First-principles data

With hybrid DFT (HSE06), we obtain for Ca1 La2 O4 [Cmce, No. 64] a calculated lowest direct bandgap of 4.99 eV, a calculated band gap including spin-orbit coupling of 4.80 eV, a mass per unit volume of 5.46 g/cm³ and a decomposition energy ΔE_d (compound minus competing phases) of 171 meV atom⁻¹.

Calculations on HfCo3B2 [P6/mmm] with DFT (r2SCAN) yield a ΔE_f of -0.49 eV atom⁻¹.

With Boltzmann equation in r2SCAN+U, we obtain for Ba3CoTa2O9 [P-3m1] a relative contribution of phonon coherences to the lattice thermal conductivity at 300 K (BTE, r2SCAN+U) of 7.61 % and a mean fractional linewidth ⟨Γ/ω⟩ at T = 300 K from the r2SCAN+U phonon Boltzmann equation of 1.67 %.

With r2SCAN+rVV10, we obtain for the (121) surface of Mg2GeO4 [Pnma] (remark: perhaps lowered by a distortion) a γ_surf of 1.54 J/m².